Computed values

Ag3As2O8Sc (C2/m), +2% uniaxial strain along [010]
functional: PBEsol
remark: doubtful
average high-frequency dielectric constant: 4.773
static refractive index n(0) averaged over directions: 2.185

AlIn3P2Sb2 (Cmm2)
functional: AK13
remark: doubtful
average high-frequency dielectric constant: 9.823
static refractive index n(0) averaged over directions: 3.134

BeCd4Te5 (R3m)
functional: PBEsol
remark: doubtful
average high-frequency dielectric constant: 8.638
static refractive index n(0) averaged over directions: 2.939

Ge2Pt3SnTi3 (I-4m2)
functional: r2SCAN
remark: doubtful
average high-frequency dielectric constant: 17.92
static refractive index n(0) averaged over directions: 4.233

Br6CsIn2Rb (Cm)
functional: PBEsol
average high-frequency dielectric constant: 3.102
static refractive index n(0) averaged over directions: 1.761

Cd2MgSe4Zn (P-42m)
functional: PBEsol
remark: doubtful
average high-frequency dielectric constant: 6.790
average lattice thermal conductivity at 300 K: 6.135 W/(m K)
κ_L perpendicular to c at 300 K: 6.421 W/(m K)
c-axis κ_lat at 300 K: 5.564 W/(m K)
isotropic average of the lattice thermal conductivity tensor at 300 K in the absence of isotopic disorder: 6.278 W/(m K)
static refractive index n(0) averaged over directions: 2.606

CsGa2RbS4 (C2)
functional: PBEsol
average high-frequency dielectric constant: 3.921
static refractive index n(0) averaged over directions: 1.980

Br6KNaTe (P312)
functional: PBEsol
average high-frequency dielectric constant: 3.539
static refractive index n(0) averaged over directions: 1.881
Δn (n_e − n_o): -0.067

BeCd4SSe4 (Imm2)
functional: PBEsol
remark: doubtful
average high-frequency dielectric constant: 7.400
static refractive index n(0) averaged over directions: 2.720

MgTe4Zn3 (Pm)
functional: PBEsol
remark: doubtful
average high-frequency dielectric constant: 7.949
static refractive index n(0) averaged over directions: 2.820

Li2SrO2 (P-3m1)
functional: PBEsol
average high-frequency dielectric constant: 3.458
static refractive index n(0) averaged over directions: 1.859
Δn (n_e − n_o): -0.037

F6LiRb2Sc (Fm-3m)
functional: LDA
average high-frequency dielectric constant: 2.355
static refractive index n(0) averaged over directions: 1.535
Δn (n_e − n_o): 0.000

MgCd3TeS3 (Cm)
functional: PBEsol
remark: doubtful
average high-frequency dielectric constant: 6.301
static refractive index n(0) averaged over directions: 2.510

Cl6CsInKLi (P3m1)
functional: r²SCAN+D3(BJ)-ATM
average high-frequency dielectric constant: 2.728
static refractive index n(0) averaged over directions: 1.652
Δn (n_e − n_o): 0.005

KRhTe2 (P-3m1)
functional: PBEsol
remark: doubtful
average high-frequency dielectric constant: 15.63
static refractive index n(0) averaged over directions: 3.953

ClHK2O (P21/m)
functional: r2SCAN
average high-frequency dielectric constant: 2.276
static refractive index n(0) averaged over directions: 1.509